Computed values

According to PBE, Na2BeB2O5 in C2/c has a total magnetic moment per atom of 0.0 Bohr magnetons per atom. At the r²SCAN level, SrPdGe3 in I4mm shows a crystal density of 6.62 g/cm^3, an energy relative to competing phases of -14 meV/atom, an E<sub>coh</sub> per atom of 4.07 eV per atom and an electronic DOS g(E<sub>F</sub>) of 0.34 per eV per atom. At the r²SCAN level, U3B2N2 in R-3m shows a crystal density of 13.98 g/cm^3, an energy relative to competing phases of 78 meV/atom, an E<sub>coh</sub> per atom of 6.52 eV per atom and an electronic DOS g(E<sub>F</sub>) of 0.96 per eV per atom. According to r²SCAN, K<sub>3</sub>NiO<sub>2</sub>(O<sub>2</sub>)<sub>2</sub> in P-1 has a total magnetic moment per atom of 0.0 Bohr magnetons per atom. According to HSE06, La3SnN in Pm-3m has a crystal density of 6.86 g/cm^3 and an energy relative to competing phases of -40 meV/atom. According to r²SCAN, ZnNiF4 in Cmmm has a formation energy of -2.4 eV per atom. According to r²SCAN, IrCuB in Fddd has a crystal density of 12.37 g/cm^3, an energy relative to competing phases of 14 meV/atom, an E<sub>coh</sub> per atom of 5.94 eV per atom and an electronic DOS g(E<sub>F</sub>) of 0.19 per eV per atom. At the r2SCAN+rVV10 level, NaMnAs in Pnma shows a total magnetic moment per atom of 0.0 Bohr magnetons per atom.